DFT results

| Compound | Symmetry | Case | Method | Result | lab value |
|---|---|---|---|---|---|
| SrIn₂AsP | P3̄m1 | - | r2SCAN+rVV10 | mass per unit volume 5.19 g/cm3; energy relative to the most stable decomposition products 4 meV/atom; crystal binding energy relative to isolated atoms 3.55 eV atom⁻¹ | - |
| NaCr₃Se₅ | Cm | - | DFT-PBE | mass per unit volume 5.01 g/cm3; energy relative to the most stable decomposition products 72 meV/atom; crystal binding energy relative to isolated atoms 3.53 eV atom⁻¹ | - |
| KSb(PO₄)₂ | R3̄ | - | DFT-r2SCAN | mass per unit volume 3.47 g/cm3; energy relative to the most stable decomposition products -22 meV/atom; crystal binding energy relative to isolated atoms 4.92 eV atom⁻¹ | - |
| SrLu2PtO5 | P4/mbm | - | r2SCAN+rVV10 | mass per unit volume 10.19 g/cm3; energy relative to the most stable decomposition products 66 meV/atom; crystal binding energy relative to isolated atoms 6.47 eV atom⁻¹ | - |
| GaSeBr | Pnnm | - | r2SCAN+rVV10 | mass per unit volume 4.61 g/cm3; energy relative to the most stable decomposition products 8 meV/atom; crystal binding energy relative to isolated atoms 3.23 eV atom⁻¹ | GaSeBr (phase not stated): density 3.96 g/cm³ |
| YNi₄Sn | P6/mmm | - | DFT-r2SCAN | mass per unit volume 8.07 g/cm3; energy relative to the most stable decomposition products 43 meV/atom; crystal binding energy relative to isolated atoms 4.66 eV atom⁻¹; total DOS at the Fermi energy 0.75 per eV per atom | - |
| K₂Lu₂MnO₅ | P3m1 | - | DFT-r2SCAN | mass per unit volume 6.34 g/cm3; energy relative to the most stable decomposition products 5 meV/atom; crystal binding energy relative to isolated atoms 5.57 eV atom⁻¹ | - |
| CuMg(CO₃)₂ | P1̄ | - | DFT-r2SCAN | mass per unit volume 3.69 g/cm3; energy relative to the most stable decomposition products 6 meV/atom; crystal binding energy relative to isolated atoms 5.47 eV atom⁻¹ | - |
| barium calcium tungstate | Fm3̄m | - | DFT-r2SCAN | mass per unit volume 6.65 g/cm3; crystal binding energy relative to isolated atoms 6.19 eV atom⁻¹ | - |
| BaAl₂Ge₂ | I4/mmm | - | DFT-PBE | mass per unit volume 4.70 g/cm3; energy relative to the most stable decomposition products 7 meV/atom; crystal binding energy relative to isolated atoms 3.65 eV atom⁻¹; total DOS at the Fermi energy 0.20 per eV per atom | - |
| NaMnPt₂O₆ | Cmmm | - | DFT-r2SCAN | mass per unit volume 8.34 g/cm3; crystal binding energy relative to isolated atoms 4.39 eV atom⁻¹; total DOS at the Fermi energy 0.16 per eV per atom | - |
| Ni5Nb2O10 | Cmmm | - | r2SCAN+U | mass per unit volume 5.55 g/cm3; energy relative to the most stable decomposition products 226 meV/atom | - |
| Li₄Mn₂P₃ | Imm2 | - | DFT-r2SCAN | mass per unit volume 2.63 g/cm3; energy relative to the most stable decomposition products 64 meV/atom; crystal binding energy relative to isolated atoms 3.24 eV atom⁻¹; total DOS at the Fermi energy 0.31 per eV per atom | - |
| PtTe | R-3m | - | rev-vdW-DF2 | mass per unit volume 10.96 g/cm3; energy relative to the most stable decomposition products 43 meV/atom; total DOS at the Fermi energy 0.55 per eV per atom | - |
| LiAgAl₂Te₄ | I4̄2m | - | r2SCAN+rVV10 | mass per unit volume 4.75 g/cm3; energy relative to the most stable decomposition products 24 meV/atom; crystal binding energy relative to isolated atoms 3.38 eV atom⁻¹ | - |
| OH₂I₂Cl | C2 | without spin polarization | r2SCAN+D4 | mass per unit volume 3.56 g/cm3 | - |
| MgAl2H8 | P1 | - | r2SCAN+rVV10 | mass per unit volume 1.33 g/cm3; energy relative to the most stable decomposition products 73 meV/atom; crystal binding energy relative to isolated atoms 2.61 eV atom⁻¹ | MgAl2H8 (P-3m1): density 1.1 g/cm³ |
| La₃B₁₂O₂ | I4/mmm | - | DFT-PBE | mass per unit volume 4.84 g/cm3; energy relative to the most stable decomposition products 225 meV/atom; crystal binding energy relative to isolated atoms 6.39 eV atom⁻¹; total DOS at the Fermi energy 0.12 per eV per atom | - |
| InAlS₃ | R3c | - | DFT-r2SCAN | mass per unit volume 4.05 g/cm3; energy relative to the most stable decomposition products 70 meV/atom; crystal binding energy relative to isolated atoms 3.92 eV atom⁻¹ | - |
| Cs₅BrCl₄ | Cmm2 | - | DFT-PBE | mass per unit volume 1.86 g/cm3; energy relative to the most stable decomposition products 60 meV/atom; crystal binding energy relative to isolated atoms 2.98 eV atom⁻¹ | - |
| CsAg₂AuTe₂ | C2/m | - | DFT-r2SCAN | mass per unit volume 6.46 g/cm3; energy relative to the most stable decomposition products 14 meV/atom; crystal binding energy relative to isolated atoms 2.87 eV atom⁻¹ | - |
| Li₂NiTiO₄ | I4̄m2 | - | r2SCAN+U | mass per unit volume 4.38 g/cm3; energy relative to the most stable decomposition products 41 meV/atom | - |
| Ti3Ga | Pm-3m | - | DFT-r2SCAN | mass per unit volume 5.51 g/cm3; energy relative to the most stable decomposition products 14 meV/atom; total DOS at the Fermi energy 0.88 per eV per atom | - |
| rhodium sesquioxide | Cmc2₁ | without spin polarization | DFT-r2SCAN | mass per unit volume 7.30 g/cm3; crystal binding energy relative to isolated atoms 4.59 eV atom⁻¹ | Rh2O3 (phase not stated): density 8.2 g/cm³ (hexagonal) |